Calculated properties

The ledge along [010] on the (100)-oriented surface of Co in Fm-3m, No. 225 (unreconstructed monolayer-high step modeled by a (401) vicinal slab with 6.9 Å terraces, at the Co site having 6 neighbors within a radius of 2.94 Å) was studied in DFT (PBEsol), where its outward displacement from the bulk site (normal to the vicinal surface) equals -0.13 Å, its mean change in its bond lengths from the bulk equals -3.0 %, its centre of its occupied d states (relative to the Fermi level) equals -2.08 eV and its atomic magnetic moment equals 1.90 μB.